DFT results

r²SCAN gives a neutral P-on-Se antisite (site 1 of 2) in La6AsP2Se3 in C2/m (36-atom cell, from the pure elements) a defect formation energy of 0.9 eV.
LDA predicts that a neutral Sb vacancy in CoSb2O6 in P-31m (27-atom cell, from the pure elements) (remark: not the ground state; doubtful: it includes the strain energy of another functional's geometry) has a defect formation energy of 6.4 eV.
HSE06 predicts that a neutral Bi vacancy in SrAuBiSe3 in P21/m (24-atom cell, from the pure elements) (remark: doubtful: it includes the strain energy of another functional's geometry) has a defect formation energy of 2.2 eV.
r²SCAN predicts that the V_Fr^{×} defect in FrAsH in No. 12 (36-atom simulation cell, with respect to the elemental phases) has a defect formation energy of 1.6 eV.
HSE06 gives the Nb_Ru^{×} defect (next to 1 Nb, 3 Ta and 4 Ti) in Ti3Ta2NbRu6 in No. 164 (36-atom simulation cell, with respect to the elemental phases) (remark: doubtful: it includes the strain energy of another functional's geometry) a defect formation energy of -0.2 eV.
GGA-PBEsol predicts that the Si_i^{×} defect in Sr2MgPd4Si3 in No. 115 (40-atom simulation cell, with respect to the elemental phases) has a defect formation energy of 1.2 eV.
r²SCAN gives the V_In^{×} defect in La3Pt2NiIn3 in No. 157 (27-atom simulation cell, with respect to the elemental phases) a defect formation energy of 1.8 eV.
GGA-PBEsol gives the V_Cl^{×} defect in K3InCl6 in No. 148 (30-atom simulation cell, with respect to the elemental phases) a defect formation energy of 2.9 eV.